[r2SCAN+rVV10] free-standing (100) slab of polar orthorhombic (Pca21) ZrO2 with 6 cation layers, P ∥ c, bare 1×2 slab cell, 1 Ta-for-Zr and 1 N-for-O substitutions per 51 Å², dopants in the cation layer just below the surface (remark: this method missed its lab check; the doped film is only metastable; the doped film is only metastable with the dopants in the middle): segregation energy relative to the film centre, negative if favourable = -0.152 eV per Ta